Simulation summary

## Ta4Ag3LiO12 (space group R3c)
r2SCAN results
high-frequency dielectric constant ε_∞ (r2SCAN): 5.43

## ReTeS (space group F-43m)
r2SCAN+rVV10 results
crystal density: 8.97 g cm⁻³
decomposition energy (negative if stable): -26 meV per atom
cohesive energy: 4.89 eV per atom

## Au2Ta5TiHf2 (space group Pmma)
PBEsol results
crystal density: 15.74 g cm⁻³
decomposition energy (negative if stable): 55 meV per atom
DOS(E_F): 0.97 per eV per atom

## ReCuO4 (space group I-4), (121) surface
r2SCAN+U+rVV10 results
remark: perhaps lowered by a distortion
specific surface energy: 0.59 J m-2

## CdAg2SiS4 (space group Pc)
r2SCAN results
ΔH_f: -0.58 eV per atom

## Mg4CsP3 (space group P4/mmm)
r2SCAN results
crystal density: 2.65 g cm⁻³
decomposition energy (negative if stable): -4 meV per atom

## In2Hg5S8 (space group I-4m2), (001) surface
r2SCAN+rVV10 results
E_vac − E_VBM: 5.98 eV

## Mg2B2O5 (space group P-1)
HSE06 results
ΔH_f: -2.73 eV per atom

## Ag4SiO4 (space group P42/n)
r2SCAN results
high-frequency dielectric constant ε_∞ (r2SCAN): 5.31

## Al4Cu9Ba (space group I4/mcm)
r2SCAN results
ΔH_f: -0.23 eV per atom

## tetragonal perovskite SnTiO3
HSE06 results
calculated smallest direct gap: 3.32 eV

## NbTiAg2Se4 (space group Cm)
r2SCAN+rVV10 results
volume per atom: 20.9 A^3/atom